DFT results

With rev-vdW-DF2, we obtain for B2NAs in Pmm2 a CBM effective mass of 0.47 m_e.
With rSCAN, we obtain for KI in Pm-3m (+1.6% biaxial strain in the (110) plane) a CBM effective mass of 0.30 m_e. Experiment gives unstrained KI (Fm-3m) an electron mass of 0.536 m_e (polaron mass, low temperature, cyclotron resonance).
With PBE+D3(BJ), we obtain for AlB3As4 in Imm2 a volume per atom of 19.0 Å³/atom.
Calculations on Ga2InN3 in I-4m2 (-1% [001] uniaxial strain) with GFN1-xTB (tight binding) yield an elastic strain energy of 0.350 meV atom⁻¹ and an axial stress under uniaxial loading (tensile positive) of -0.785 GPa.